Computed values

monoclinic BiSbGe2O7 [No. 5]
functional: revTPSS
remark: doubtful: it includes the strain energy of another functional's geometry
energy of mixing ΔE_mix (reference states: Bi2Ge2O7 and Sb2Ge2O7, both in space group C2/m): -2.067 meV atom⁻¹